DFT results

wurtzite AlN, Ca–Zr defect pair (Ca_Al–Zr_Al), charge +1, spin 1/2, about C1 symmetry, nucleus: Al with 4 N at 1.85 to 1.90 Å, 1.9 Å from the atom with the most spin, the lower in isotropic coupling's size of 2 such | r2SCAN on HSE06 geometries (remark: the isotropic part lacks core polarization) | ²⁷Al Fermi contact coupling A_iso: -25.5 MHz | b(²⁷Al) = (A_∥ − A_iso)/2: 0.49 MHz